Crystal & Symmetry & Theory & Result \\
\hline
HfIrCu4 & F-43m & r²SCAN & Hf-site V$_{zz}$ 0.00 ×10²¹ V/m²; Ir-site V$_{zz}$ 0.00 ×10²¹ V/m²; Cu-site V$_{zz}$ 0.24 ×10²¹ V/m²; Cu quadrupolar asymmetry parameter η$_Q$ 0.00; absolute value of the nuclear quadrupole coupling constant of copper 1.28 MHz; highest NQR transition frequency for Cu 0.640 MHz \\
Ag6Ga8Sn & R-3 & r²SCAN & Ag-site V$_{zz}$ 2.47 ×10²¹ V/m²; Ag quadrupolar asymmetry parameter η$_Q$ 0.66; Sn-site V$_{zz}$ 17.2 ×10²¹ V/m²; Sn quadrupolar asymmetry parameter η$_Q$ 0.00 \\
BiRhTe & P2$_1$/c & r²SCAN & Te-site V$_{zz}$ -8.27 ×10²¹ V/m²; Te quadrupolar asymmetry parameter η$_Q$ 0.87 \\
CaO$_6$V$_2$Zn & P$\bar{1}$ & r²SCAN+U & Ca-site V$_{zz}$ -2.33 ×10²¹ V/m²; Ca quadrupolar asymmetry parameter η$_Q$ 0.81; absolute value of the nuclear quadrupole coupling constant of calcium 2.30 MHz; highest NQR transition frequency for Ca 0.459 MHz; Zn-site V$_{zz}$ -3.83 ×10²¹ V/m²; Zn quadrupolar asymmetry parameter η$_Q$ 0.86 \\